Calculated properties

| Compound | Space group | Case | Functional | Remark | ⁶⁷Zn quadrupolar coupling constant CQ [MHz] | Voronoi atomic spin population ρ [electrons] |
|---|---|---|---|---|---|---|
| ZnO | - | Si–vacancy defect pair (Si_Zn–Vac_Zn), charge +2, spin 1, about Cs symmetry, nucleus: Zn with 4 O at 1.94 to 2.00 Å, 2.0 Å from the atom with the most spin, mean of 2 alike, the higher in isotropic coupling's size of 2 such | PBEsol on HSE06 geometries | - | 11.5 | 0.019 |
| InGaZnO₄ | P2/m | Se dopant on an O site, Ga and Zn ordered in rows, charge +3, spin 1/2, on the O site with 1 Ga and 3 In at a mean 2.15 Å, about C1 symmetry, nucleus: Zn with 4 O at 1.94 to 2.15 Å, 2.92 Å from the atom with the most spin | DD-PBE0 on HSE06 geometries | this charge is never the stable one | 33.5 | 0.000 |